the dissociation of adsorbed RhH(PF₃)₄ into adsorbed Rh(PF₃)₄ and H on PF₃-precovered Rh(111) (1.9 PF₃ per nm²) (in-plane cell area 1.57 nm²) was studied in rev-vdW-DF2, where its length of the breaking Rh-H bond in the transition state equals 2.41 Å, its ν‡ (magnitude of the imaginary frequency, fixed slab) equals 386 cm^-1, its net adsorbate charge at the transition state from Bader analysis equals -0.46 e and its ΔE_ZPE‡ for the forward reaction equals -0.05 eV.